First-principles data

formula & space group & functional & result & expt. \\
\hline
VS & P63/mmc & r²SCAN & enthalpy of formation -1.32 eV per atom & formation enthalpy -0.974 eV/atom (B8, 298 K) \\
In6Se7 & R-3m & r²SCAN & magnetic moment 0.00 μ_B/atom & - \\